Crystal  Space group  Method  Remark  Energy of formation [eV per atom]
Hf$_{2}$N$_{2}$BrI  Pmm2  rev-vdW-DF2  -  -1.81
SrNi2P2  I4/mmm  DFT-PBEsol  -  -0.85
Ga$_{3}$TiSn$_{2}$N$_{2}$  P3m1  hybrid DFT (HSE06)  -  -0.18
Ge$_{2}$H$_{12}$B$_{2}$N$_{2}$  P2$_{1}$/c  r2SCAN+rVV10  -  -0.15
MgPb$_{3}$Hg$_{2}$Te$_{6}$  C2  DFT-PBEsol  -  -0.19
PuGa  I4/mmm  DFT (r2SCAN)  -  -0.56
MgPt$_{2}$Si$_{2}$  Cmcm  r2SCAN-L  doubtful: it includes the strain energy of another functional's geometry  -0.59
Cu$_{3}$AsS$_{3}$Se  Ama2  SCAN  doubtful: it includes the strain energy of another functional's geometry  -0.26
NbRu2Ni  P4/mmm  OFR2  doubtful: it includes the strain energy of another functional's geometry  -0.22
Li$_{2}$MgSi  F$\bar{4}$3m  WC  -  -0.25
MnFeSe$_{2}$  P$\bar{4}$m2  rev-vdW-DF2  -  -0.29
NbNi$_{2}$Al$_{5}$  I4/mmm  MACE-MPA-0 (machine-learned potential)  -  -0.52